loss of H from cyclo[C(C(CH2)2)CH(O)CHC(CH)CHCH]* to the surface, giving cyclo[C(C(CH2)2)CH(O)CHC(C)CHCH]* + H*, on Ru(0001)
functional: rev-vdW-DF2
d_TS(C-H), breaking bond: 1.60 Å
TS imaginary mode frequency with a frozen slab (absolute value): 817 cm-1
transition-state net Bader charge of the adsorbate: -1.46 e
ZPE difference between transition state and initial state: -0.12 eV